1. IrCuZn₃ [Cmmm], (511)-oriented surface: DFT (r2SCAN) work function 4.81 eV
2. Mn3Al5 [I4/mmm], (114) surface: DFT (r2SCAN) work function 4.46 eV
3. Nb2Fe [I4/mmm], (103) surface: DFT (PBEsol) work function 4.34 eV
4. Al2W3N6 [P6322], (0001) surface: DFT (r2SCAN) work function 4.28 eV
5. BiPa₂S₆ [C2/m], (401)-oriented surface: r2SCAN+rVV10 work function 4.85 eV
6. CuAl2-type Cr₂B, (332)-oriented surface, no spin: DFT (r2SCAN) work function 4.70 eV [experiment: Cr2B (phase not stated): work function 2.58 eV (298 K)]
7. Nb₃In [Pm-3n], (100)-oriented surface: DFT (r2SCAN) work function 3.92 eV
8. FePtGa [P6₃/mmc], (10-12)-oriented surface: DFT (r2SCAN) work function 4.73 eV
9. CoRhSi [Pnma], (112)-oriented surface: DFT (r2SCAN) work function 4.74 eV
10. YMn₄C₄ [I4/m], (121)-oriented surface: DFT (r2SCAN) work function 3.95 eV
11. Mn₂FeGa [Imm2], (100)-oriented surface: DFT (r2SCAN) work function 3.99 eV
12. CaNi₄Ga₂ [P4₂/mnm], (201)-oriented surface, no spin: DFT (r2SCAN) work function 3.28 eV